Compound	Case	Functional	Shortest hydrogen bond (O-H···O, from the adsorbate's H to the acceptor) [Å]	Largest change in S-O bond length on adsorption [Å]	Largest change in O-H bond length on adsorption [Å]
MeSO3H adsorbed on α-cristobalite SiO2(101) with 4.9 single silanols per nm²	associative (non-dissociative) adsorption at 0.61 nm⁻²	r²SCAN+rVV10	1.61	-0.049	0.036